MoO(C2H5)Cl2 adsorbed on Mo(110) / optB88-vdW//rev-vdW-DF2 (remark: the same calculation in rev-vdW-DF2 missed its lab check) / formation energy (against Mo(s), CH4(g), HCl(g), H2O(g) and H2(g)): -3.51 eV
bare W(110) versus amorphous Si3N4 with 4.3 NH2 and 4.3 NH per nm², initial uptake of bis(diethylamino)silane after the inhibitor (dimethylamino)trimethylsilane (100 Pa; a full layer wherever it stays), precursor at 10 Pa / transition-state theory on r²SCAN+rVV10 (no better than guessing on published processes) (remark: this method missed its lab check on sticking probabilities; first steps on ideal surfaces, not a film's selectivity; one patch of a glass that a learned potential made; the slab has a lower form; this approach missed its lab check on selectivity; uptake on W(110) is rough) / log10 of the uptake rate on W(110) over that on Si3N4 (150 °C): 9.5 / log10 of the uptake rate on W(110) over that on Si3N4 (250 °C): 7.7 / log10 of the uptake rate on W(110) over that on Si3N4 (350 °C): 6.4